Computed values

## HfSiCSn (space group R3m)
PBEsol results
lowest optical phonon at the zone centre (negative if imaginary): 37.67 cm⁻¹

## potassium sodium zinc hydride KNa2ZnH5 (space group Immm), -1.5% equibiaxial strain in (001), other strain components zero
r2SCAN results
lowest optical phonon at the zone centre (negative if imaginary): 86.32 cm⁻¹
mean electronic relative permittivity: 3.836
long-wavelength refractive index (mean over directions): 1.959

## orthorhombic silicon(IV) sulfide, -3% uniaxial strain parallel to [100]
HSE06+D3 results
lowest optical phonon at the zone centre (negative if imaginary): 71.30 cm⁻¹

## In5GaAs2Sb4 (space group C2), (001) biaxial strain, ε = +1.5%
PBEsol results
lowest optical phonon at the zone centre (negative if imaginary): 40.33 cm⁻¹

## GeSi6C (space group R3m)
r2SCAN results
lowest optical phonon at the zone centre (negative if imaginary): 91.30 cm⁻¹

## intermetallic Sc2TiRh3 (space group Cmmm)
MACE-MPA-0 (machine-learned potential) results
lowest optical phonon at the zone centre (negative if imaginary): 95.63 cm⁻¹

## Zr8CN (space group Fm-3m)
HSE06 results
lowest optical phonon at the zone centre (negative if imaginary): 84.38 cm⁻¹

## intermetallic Zr4RuCu (space group Cmmm), (100) biaxial strain, ε = +1%
HSE06 results
lowest optical phonon at the zone centre (negative if imaginary): 104.2 cm⁻¹

## intermetallic ZnCuAl (space group Ama2)
PBEsol results
lowest optical phonon at the zone centre (negative if imaginary): 69.79 cm⁻¹
electron-phonon coupling constant λ: 0.207
electrons' mean free path at 300 K: 19.38 nm

## calcium orthosilicate (Ca2SiO4) (space group Fddd)
MACE-MPA-0 (machine-learned potential) results
lowest optical phonon at the zone centre (negative if imaginary): 114.3 cm⁻¹

## Ra2LaSbO6 (space group R-3)
PBEsol results
lowest optical phonon at the zone centre (negative if imaginary): 16.42 cm⁻¹
mean electronic relative permittivity: 4.475
long-wavelength refractive index (mean over directions): 2.115
birefringence (extraordinary less ordinary index): -0.006

## intermetallic IrCuAl4 (space group I422)
PBEsol results
lowest optical phonon at the zone centre (negative if imaginary): 130.2 cm⁻¹
resistivity from phonons at 300 K (in the basal plane): 15.32 μΩ cm
resistivity from phonons at 300 K (along c): 25.26 μΩ cm
electron-phonon coupling constant λ: 0.510
electrons' mean free path at 300 K: 6.958 nm

## ZrNbGeS6 (space group P3m1)
rVV10 results
lowest optical phonon at the zone centre (negative if imaginary): 27.03 cm⁻¹

## intermetallic BaLa2Co (space group R3m)
HSE12s results
lowest optical phonon at the zone centre (negative if imaginary): 25.72 cm⁻¹

## Pb4MgS3Se2 (space group I4mm)
r2SCAN results
lowest optical phonon at the zone centre (negative if imaginary): -60.01 cm⁻¹

## intermetallic LaAg2Al2 (space group I4/mmm), 3 GPa
PET-OMAD-S (machine-learned potential) results
remark: doubtful: it relaxed to a cell whose proportions differ from the given one's by over 8%
lowest optical phonon at the zone centre (negative if imaginary): 93.53 cm⁻¹

## AgInGeSe4 (space group I-4)
HSE06 results
lowest optical phonon at the zone centre (negative if imaginary): 46.86 cm⁻¹

## intermetallic Ni2In3 (space group P-3m1)
r2SCAN results
lowest optical phonon at the zone centre (negative if imaginary): 112.2 cm⁻¹

## Sr2CN2F2 (space group P-3m1), +1% uniaxial strain parallel to [1-100]
HSE06 results
lowest optical phonon at the zone centre (negative if imaginary): 71.89 cm⁻¹

## intermetallic Fe2Co (space group I4/mmm), 4 GPa
MACE-MPA-0 (machine-learned potential) results
lowest optical phonon at the zone centre (negative if imaginary): 208.0 cm⁻¹

## Ga4BAs5 (space group R3m), +1% uniaxial strain along [11-20], other dimensions held
MACE-MPA-0 (machine-learned potential) results
lowest optical phonon at the zone centre (negative if imaginary): 43.70 cm⁻¹

## intermetallic Al3Ni2 (space group Immm), (100) biaxial strain, ε = +1%
r2SCAN results
lowest optical phonon at the zone centre (negative if imaginary): 88.13 cm⁻¹

## Ta2Nb (space group I4/mmm)
vdW-DF-cx results
lowest optical phonon at the zone centre (negative if imaginary): 138.3 cm⁻¹

## potassium zinc antimonide KZn4Sb3 (space group P4/mmm)
HSE06 results
lowest optical phonon at the zone centre (negative if imaginary): -60.51 cm⁻¹

## In2GaAlSb4 (space group R3m)
PET-OMAD-S+D3(BJ) (machine-learned potential) results
lowest optical phonon at the zone centre (negative if imaginary): 28.44 cm⁻¹
mean lattice thermal conductivity at 300 K: 8.576 W/(m K)
lattice thermal conductivity across the c axis at 300 K: 9.598 W/(m K)
lattice thermal conductivity along the c axis at 300 K: 6.533 W/(m K)
mean lattice thermal conductivity at 300 K with a single isotope of each element: 8.636 W/(m K)

## intermetallic Hf8Pd (space group I4/mmm), 3 GPa
r2SCAN results
lowest optical phonon at the zone centre (negative if imaginary): -59.54 cm⁻¹

## tungstia (WO3) (space group P2_1/c)
PET-OMat-S (machine-learned potential) results
remark: doubtful
lowest optical phonon at the zone centre (negative if imaginary): -143.2 cm⁻¹

## intermetallic PdNiCuSn (space group I-4m2)
PBEsol results
lowest optical phonon at the zone centre (negative if imaginary): 122.7 cm⁻¹
resistivity from phonons at 300 K (in the basal plane): 8.442 μΩ cm
resistivity from phonons at 300 K (along c): 5.006 μΩ cm
electron-phonon coupling constant λ: 0.235
electrons' mean free path at 300 K: 15.44 nm

## RbKZnSn (space group P21/m), +3.6% biaxial strain in the (001) plane, other dimensions held
HSE06 results
lowest optical phonon at the zone centre (negative if imaginary): 37.02 cm⁻¹

## rock-salt gallium monotelluride (space group Fm-3m), -3% uniaxial strain parallel to [111]
HISS+SOC results
lowest optical phonon at the zone centre (negative if imaginary): 52.23 cm⁻¹

## potassium iron oxide KFeO3 (space group R3)
HSE06 results
lowest optical phonon at the zone centre (negative if imaginary): 143.3 cm⁻¹

## hexagonal diamond elemental silicon (space group P6_3/mmc), (11-20) biaxial strain, ε = -1%
LDA results
lowest optical phonon at the zone centre (negative if imaginary): 88.26 cm⁻¹